Computed values

Al at the Σ5 (001) twist grain boundary in fcc Ir (one solute atom per 0.74 nm²) was studied in r2SCAN (remark: not checked against measurements), where its free-surface segregation energy from a substitutional site in bulk Ir (negative if bound) (solute left where the cleavage finds it) equals -0.28 eV.